Simulation summary

Ti2O3F2 (space group C2/c), temperature: 300, carriers: holes, doping: 19 / r²SCAN's bands with HSE06's correction to the gap (without spin-orbit coupling) / theoretical band gap of the bands used 4.21 eV
LuZn2Hf2F15 (space group P2/c) / PBE0 / theoretical least direct gap 9.38 eV / density 4.47 g/cm³ / energy above competing phases 20 meV/atom
TiNiCu2 (space group I4/mmm) / r²SCAN / shear modulus 65 GPa / Young's modulus 173 GPa
LaAg4Cd7 (space group I-4) / r²SCAN / highest vibration at Γ, without the longitudinal shift 166 cm⁻¹ / lowest optical vibration 25 cm⁻¹ / frequency of La in step with its own copies 68 cm⁻¹
CdGe2Se2 (space group P-3m1), (01-12) surface / r²SCAN / surface energy 0.5 J/m²
RaZnCl2F2 (space group Cmc2_1) / r²SCAN / net moment 0.0 μB per atom
ZnCo2O4 (space group R3m) / r²SCAN / share of the positive part of the expansion at 300 K that modes with a negative Grüneisen parameter cancel, by r2SCAN 2 % / mean linear thermal expansion at 300 K in the full quasi-harmonic approximation by r2SCAN 6.1 10⁻⁶/K
NaGeB3 (space group R-3m), temperature: 300 / r²SCAN / lattice thermal conductivity in its best direction at 300 K by the Boltzmann equation in r2SCAN 15.29 W/(m K) / mean lattice thermal conductivity with one isotope of each element at 300 K by the Boltzmann equation in r2SCAN 14.45 W/(m K) / share of the heat-carrying phonons' scattering that is by four-phonon collisions at 300 K by the Boltzmann equation in r2SCAN 18.7 % / free path beyond which half of the heat is carried at 300 K by the Boltzmann equation in r2SCAN 53.4 nm / lattice thermal conductivity along a at 300 K by the Boltzmann equation in r2SCAN 15.29 W/(m K) / lattice thermal conductivity along b at 300 K by the Boltzmann equation in r2SCAN 15.29 W/(m K)